Calculated properties

(0001)-oriented GdZnGe surface (No. 194) by r²SCAN => E_surf 1.46 J/m^2
(210)-oriented Ta3In surface (No. 223) by r²SCAN => E_surf 2.13 J/m^2
(310)-oriented Cr3Ir7 surface (No. 12) by r²SCAN => E_surf 2.83 J/m^2
(111)-oriented V6SiSb surface (No. 200) by r²SCAN => E_surf 2.29 J/m^2
(130)-oriented Ta3GaC surface (No. 63) by r²SCAN => E_surf 2.19 J/m^2
(114)-oriented Co5SiB2 surface (No. 140) by r²SCAN => E_surf 2.44 J/m^2
(103)-oriented LaNiCuSi2 surface (No. 119), no spin by r²SCAN => E_surf 1.23 J/m^2
(120)-oriented Bi3MnNb12O36 surface (No. 1) by r²SCAN (remark: perhaps lowered by a distortion) => E_surf 0.99 J/m^2
Ag18CoN6Se5O18 (P3), (10-1) surface by r²SCAN => E_surf 0.49 J/m^2
(110)-oriented HfTi2O6 surface (No. 12) by r²SCAN+rVV10 (remark: perhaps lowered by a distortion) => E_surf 1.09 J/m^2
(001)-oriented TbMn2Ge2 surface (No. 139) by r²SCAN => E_surf 1.25 J/m^2
(010)-oriented Zn15RhO16 surface (No. 8) by r²SCAN => E_surf 1.09 J/m^2
(101)-oriented Ba2GeSb2 surface (No. 14) by r²SCAN+rVV10 => E_surf 0.58 J/m^2
(100)-oriented As2Se5 surface (No. 43) by r²SCAN => E_surf 0.24 J/m^2
(111)-oriented double perovskite Ba2NiMoO6 surface by r²SCAN+U+rVV10 => E_surf 1.29 J/m^2
(011)-oriented Hf3Cu4Si4 surface (No. 71) by r²SCAN => E_surf 1.76 J/m^2
(20-1)-oriented Cu4ScAl3(SO4)8 surface (No. 12) by r²SCAN => E_surf 0.34 J/m^2
(021)-oriented ZrGeSi surface (No. 63) by r²SCAN => E_surf 1.29 J/m^2
monoclinic NbTe2 (C2/m), (20-1) surface by r²SCAN+D4 => E_surf 0.19 J/m^2
(111)-oriented Fe13Ge2 surface (No. 12) by r²SCAN => E_surf 2.29 J/m^2
(150)-oriented AgCdGaTe3 surface (No. 20) by r²SCAN+rVV10 (remark: perhaps lowered by a distortion) => E_surf 0.42 J/m^2
(20-1)-oriented SiBr2Cl2 surface (No. 15) by r²SCAN+rVV10 => E_surf 0.10 J/m^2
(001)-oriented LiScO2 surface (No. 141) by r²SCAN => E_surf 0.97 J/m^2
(10-2)-oriented Y2RuO6 surface (No. 14) by r²SCAN+rVV10 => E_surf 0.79 J/m^2
(100)-oriented GaB15As8P8 surface (No. 5) by r²SCAN (remark: may be polar) => E_surf 1.82 J/m^2
SrPd2Sb2 (P4/nmm), (104) surface by r²SCAN+rVV10 => E_surf 0.96 J/m^2
(111)-oriented HfZn surface (No. 221) by r²SCAN => E_surf 2.10 J/m^2
(110)-oriented Ti5Zn2Al surface (No. 123) by r²SCAN => E_surf 1.84 J/m^2
(110)-oriented A15 W surface by r²SCAN => E_surf 3.80 J/m^2 [experimental value: W (Im-3m): mean surface energy = 2.9 J/m² (crystal-vapour)]
(211)-oriented La2Al2Sn surface (No. 127) by r²SCAN => E_surf 0.91 J/m^2
(10-11)-oriented Y3GeN2 surface (No. 194) by LDA => E_surf 1.52 J/m^2
(103)-oriented WMoC2 surface (No. 25) by r²SCAN => E_surf 3.68 J/m^2